DFT-r2SCAN gives the O interstitial near the amorphous Al2O3/bixbyite In2O3(001) interface (7.5 Å into the bixbyite In2O3 from interface 1, bonded to 1 In + 2 O at charge +2, bonded to 4 In at charge -2) (remark: one site in one model; the defect moves or rebonds away from this site; its depth differs with its charge; the same calculation in HSE06 missed its lab check) a transition level above valence band of bixbyite In2O3 (0/-2) of 1.59 eV.